First-principles data

crystal  symmetry  theory  result
RuSbO4  I41md, tetragonal  r²SCAN  mean phonon frequency (Ru) 258 cm-1; mean phonon frequency (Sb) 231 cm-1; mean phonon frequency (O) 476 cm-1
VMnLiO<sub>4</sub>  Cmcm  r2SCAN+U  mean phonon frequency (Li) 362 cm-1; mean phonon frequency (Mn) 184 cm-1; mean phonon frequency (V) 415 cm-1; mean phonon frequency (O) 427 cm-1